[r2SCAN+rVV10] Re3WON7H4 (space group Pmc2_1): net magnetization = 0.00 μB/atom
[r2SCAN+rVV10] BeTe (space group Pnnm): net magnetization = 0.00 μB/atom